First-principles data

Formula	Symmetry	System	Functional	Remark	Result
AsNbPTa	Pc, no. 7	+1.5% equibiaxial strain in (010)	DFT (r2SCAN)	-	volume 17 Å³/atom
CdSe3Te3Zn5	P3m1, no. 156	-	Stillinger-Weber (force field)	-	shear modulus (Hill average) 27.98 GPa; Young's modulus (Hill average) 73.75 GPa; elastic constant C11 113.3 GPa; elastic constant C12 53.95 GPa; elastic constant C13 43.07 GPa; elastic constant C33 103.2 GPa
GeRh4SiTi2	Cmmm, no. 65	-	DFT (LDA)	-	density of states within about 0.2 eV of the Fermi level 0.487 states/eV per atom
AlBaCdPt2	I-4m2, no. 119	-	AM05	-	volume 22 Å³/atom
MoRu3	P63/mmc, no. 194	-	DFT (r2SCAN)	-	energy of formation -0.1 eV/atom
As7BGa5In	R3m, no. 160	-	PET-OMAD-S (machine-learned potential)	-	lowest optical phonon at the zone centre (negative if imaginary) 30.26 cm⁻¹
LaAgPt2Tl2	Cccm	-	DFT (PBEsol)	-	density of states within about 0.4 eV of the Fermi level 0.647 states/eV per atom; shear modulus (Hill average) 32.87 GPa; Young's modulus (Hill average) 89.65 GPa; Poisson's ratio (Hill average) 0.364; longitudinal speed of sound in a polycrystal 3.385 km/s; transverse speed of sound in a polycrystal 1.567 km/s
AlO4V	P2/c, no. 13	-	DD-RSH-CAM+SOC	-	calculated smallest direct gap 3.731 eV
Cu4HfPt	F-43m, no. 216	-	SOGGA11	-	volume 14 Å³/atom
KSSeTl	Ima2, no. 46	-	r²SCAN+D3(BJ)	-	mean electron mass 0.40 m_e
AuCuDy2	Fm-3m, no. 225	-	DFT (PBEsol)	-	density of states within about 0.2 eV of the Fermi level 4.841 states/eV per atom; mean Fermi velocity 0.753 10⁵ m/s; spin polarisation near the Fermi level -88.44 %; largest spin moment on one atom 4.669 μB
Ni2RuW	I-4m2, no. 119	-	DFT (PBEsol)	without LO-TO splitting	top optical phonon 244 cm-1